Relaxed structures from a DFT study of the reaction O-SiCl3* + H2 → O-SiHCl2* + HCl (co-reactant's ligand exchange; following O-H* + SiCl4 → O-SiCl3* + HCl; the grafted Si is bonded to one O of the surface) on α-cristobalite SiO2(101) with 4.9 single silanols per nm²

They can include metastable forms, forms that only their symmetry keeps from distorting, and reference structures, such as a clean host or a free molecule. Many lattices were held, and may come from another functional. Learned potentials proposed many of the starting structures, and made any amorphous part.

A slab (2 Cl, 16 H, 64 O and 33 Si atoms), relaxed in r2SCAN+rVV10 with the first 40 atoms held:
115
Lattice="12.8567 0 0 -2.0524 12.6918 0 0 0 27.5" pbc="T T F"
H 7.08 2.814 6
H 3.353 5.987 6
H -0.375 9.16 6
H 8.755 12.333 6
H 1.73 0.184 6.474
H 10.859 3.357 6.474
H 7.132 6.53 6.474
H 3.405 9.703 6.474
O 5.86 1.102 7.332
O 2.133 4.275 7.332
O 11.262 7.448 7.332
O 7.535 10.621 7.332
Si 6.589 2.542 7.355
Si 2.862 5.715 7.355
Si -0.866 8.888 7.355
Si 8.264 12.061 7.355
Si 2.254 0.294 7.843
O 9.266 0.518 7.774
Si 11.383 3.467 7.843
O 5.539 3.691 7.774
Si 7.656 6.64 7.843
O 1.812 6.864 7.774
Si 3.929 9.813 7.843
O 10.942 10.037 7.774
O 0 2.816 7.898
O 9.129 5.989 7.898
O 5.402 9.162 7.898
O 1.675 12.335 7.898
Si 5.232 0.017 8.345
O 2.383 1.84 8.29
Si 1.505 3.19 8.345
O 11.512 5.013 8.29
Si 10.634 6.363 8.345
O 7.785 8.186 8.29
Si 6.907 9.536 8.345
O 4.058 11.358 8.29
O 7.806 2.577 8.414
O 4.078 5.75 8.414
O 0.351 8.923 8.414
O 9.48 12.096 8.414
Si 9.107 1.72 8.849
Si 10.777 11.239 8.846
O 10.409 2.674 8.866
Si 5.379 4.894 8.852
O 6.681 5.85 8.866
Si 1.647 8.065 8.85
O 2.953 9.018 8.869
O -0.772 12.189 8.868
O 5.262 0.622 9.847
O 1.553 3.825 9.827
O 10.653 7.01 9.823
O 6.943 10.16 9.833
O 8.918 1.134 10.342
O 1.418 7.485 10.34
O 10.547 10.656 10.331
O 5.195 4.324 10.352
O 0.136 2.116 11.218
Si 4.641 0.366 11.313
Si 0.904 3.54 11.273
O 9.258 5.323 11.256
Si 10.024 6.75 11.285
O 5.491 8.506 11.268
Si 6.308 9.904 11.29
O 1.804 11.639 11.296
O -0.131 4.725 11.628
O 5.295 11.118 11.633
O 3.63 1.571 11.677
O 9 7.939 11.66
Si 11.09 10.832 11.842
Si 9.458 1.342 11.855
Si 5.716 4.518 11.875
Si 1.954 7.631 11.859
O 10.923 0.696 12.049
O 3.431 7.002 11.986
O -0.304 10.153 11.971
O 7.184 3.884 12.074
O 9.583 2.903 12.237
O -1.59 12.391 12.236
Si 12.465 1.066 12.339
O 5.824 6.077 12.288
O 2.083 9.191 12.289
Si 1.214 10.549 12.33
O 5.805 0.357 12.44
O 2.063 3.543 12.401
Si 8.724 4.268 12.369
O 11.215 6.757 12.377
Si 4.946 7.428 12.355
O 7.466 9.904 12.415
O 8.425 0.572 12.836
Si 3.408 2.737 12.784
O 4.681 3.728 12.835
Si -0.352 5.866 12.76
O 0.944 6.835 12.837
Si 8.809 9.076 12.806
O 10.066 10.091 12.838
Si 5.117 12.248 12.778
O -0.216 1.748 13.81
O 1.321 11.207 13.813
O 8.859 4.902 13.855
O 5.118 8.019 13.858
H 4.815 8.916 14.04
H 9.751 5.059 14.191
O -0.707 5.168 14.186
O 4.941 11.533 14.233
H 0.582 1.507 14.297
O 3.115 2.106 14.256
H -0.366 4.278 14.336
O 8.695 8.451 14.29
H 8.029 7.772 14.438
H 3.865 1.744 14.734
H 5.695 11.588 14.826
Si 0.887 10.992 15.35
Cl -0.977 11.764 15.646
Cl 0.85 9.01 15.791
H 1.831 11.689 16.228
